Computed values

Formula  Space group  System  Theory  Remark  Result
tungsten monocarbide (WC)  P6̄m2, hexagonal  random substitution of tungsten by molybdenum, 11.8 per 100 lattice sites, or 24% of the W sites  r²SCAN on PBEsol geometries  -  approximate relative contribution of tungsten to the PDOS at E_F 65 %; approximate relative contribution of carbon to the PDOS at E_F 12 %; approximate relative contribution of molybdenum to the PDOS at E_F 23 %
nickel monosilicide (NiSi)  Pnma, orthorhombic  random substitution of nickel by molybdenum, 12.0 per 100 lattice sites, or 24% of the Ni sites  r²SCAN on PBEsol geometries  a cell changed shape, which a film might not allow  approximate relative contribution of nickel to the PDOS at E_F 53 %; approximate relative contribution of silicon to the PDOS at E_F 13 %; approximate relative contribution of molybdenum to the PDOS at E_F 35 %